{"formula": "polar orthorhombic (Pca21) ZrO2 with Gd on 6.25% of the cation sites and compensating vacancies on 1.56% of the O sites", "case": "(001) film at -3% biaxial strain, one quasi-random Zr30Gd2O63 cell", "xc": "r²SCAN+rVV10", "effective coordination number of gadolinium": 7.0, "mean bond length at Gd sites [Å]": 2.312, "effective coordination number of zirconium": 6.7, "mean bond length at Zr sites [Å]": 2.121, "effective coordination number of oxygen": 3.4, "mean bond length at O sites [Å]": 2.126}